First-principles data

r2SCAN run on Al7Ir4Mg3 (C2/m) finished: (ρλ)_max (worst transport axis) = 50.8 ×10⁻¹⁶ Ω m²
r2SCAN+rVV10 run on Y8SiTe3S3 (R-3m) finished: (ρλ)_max (worst transport axis) = 73.0 ×10⁻¹⁶ Ω m²
r2SCAN run on NiIrCu2 (P4mm) finished: (ρλ)_max (worst transport axis) = 15.3 ×10⁻¹⁶ Ω m², current spin polarization = 55 %
r2SCAN run on Ga2PdMgSc4 (R-3m) finished: (ρλ)_max (worst transport axis) = 28.4 ×10⁻¹⁶ Ω m²
r2SCAN run on VPd2Au6 (C2/m) finished: (ρλ)_max (worst transport axis) = 21.7 ×10⁻¹⁶ Ω m²
r2SCAN run on Ni5Mn (Cmmm) finished: (ρλ)_max (worst transport axis) = 11.0 ×10⁻¹⁶ Ω m², current spin polarization = 63 %
r2SCAN run on Pt2NiY3 (P2_1/m) finished: (ρλ)_max (worst transport axis) = 26.2 ×10⁻¹⁶ Ω m²
r2SCAN run on TiTaAl (Pnma) finished: (ρλ)_max (worst transport axis) = 30.3 ×10⁻¹⁶ Ω m²
r2SCAN run on In2PtNi3Y2 (P3m1) finished: (ρλ)_max (worst transport axis) = 17.9 ×10⁻¹⁶ Ω m²
r2SCAN run on VCo5Ga2 (I4/mmm) finished: (ρλ)_max (worst transport axis) = 30.2 ×10⁻¹⁶ Ω m², current spin polarization = 45 %
r2SCAN run on AlZn3La4 (R-3m) finished: (ρλ)_max (worst transport axis) = 18.6 ×10⁻¹⁶ Ω m²
r2SCAN run on AlScLa2 (P4mm) finished: (ρλ)_max (worst transport axis) = 84.9 ×10⁻¹⁶ Ω m²
r2SCAN run on SrNi4Zn8 (I4/mmm) finished: (ρλ)_max (worst transport axis) = 18.8 ×10⁻¹⁶ Ω m²
r2SCAN run on Ir3Nb2Ti (Cmmm) finished: (ρλ)_max (worst transport axis) = 15.5 ×10⁻¹⁶ Ω m²
r2SCAN run on Zn16Zr (Cmcm) finished: (ρλ)_max (worst transport axis) = 29.2 ×10⁻¹⁶ Ω m²
r2SCAN run on VCrMn (I4mm) finished: (ρλ)_max (worst transport axis) = 43.4 ×10⁻¹⁶ Ω m²
r2SCAN run on Ir2La6O (P2_1/c) finished: (ρλ)_max (worst transport axis) = 46.7 ×10⁻¹⁶ Ω m²
r2SCAN run on Rh2RuYC (P4/mmm) finished: (ρλ)_max (worst transport axis) = 14.7 ×10⁻¹⁶ Ω m²
r2SCAN run on Nb2LaN4 (Cmcm) finished: (ρλ)_max (worst transport axis) = 140 ×10⁻¹⁶ Ω m²
r2SCAN run on La2TiIr3P4 (P-4m2) finished: (ρλ)_max (worst transport axis) = 363 ×10⁻¹⁶ Ω m²
r2SCAN run on RhV (Cmmm) finished: (ρλ)_max (worst transport axis) = 45.8 ×10⁻¹⁶ Ω m²
r2SCAN run on Sn2Cu (I4/mcm) finished: (ρλ)_max (worst transport axis) = 10.3 ×10⁻¹⁶ Ω m²
r2SCAN run on La6Ag5Ga (Immm) finished: (ρλ)_max (worst transport axis) = 21.6 ×10⁻¹⁶ Ω m²
r2SCAN run on Ga2Ru2V3 (R-3m) finished: (ρλ)_max (worst transport axis) = 59.3 ×10⁻¹⁶ Ω m²